First-principles data

With DFT (r2SCAN), we obtain for an O atom (bonded to 3 In; 1.77 Å from the defect) at interstitial H (charge -1; as a hydroxyl; nearest metals Ga at 2.4 Å, In at 2.5 Å, In at 2.8 Å, In at 3.2 Å and Zn at 3.3 Å) in melt-quenched amorphous InGaZnO4 (quench rate 3 K/ps) (remark: such values missed their lab check; a learned potential made the glass; it may ionize in a larger cell; metals trap two of the electrons, and in HSE06 such forms are almost never as stable as charge +1; includes a lasting rearrangement of the glass; the sign means little, as η is near 1) a quadrupole coupling C_Q of ¹⁷O of 4.30 MHz and a field-gradient asymmetry η of 0.96.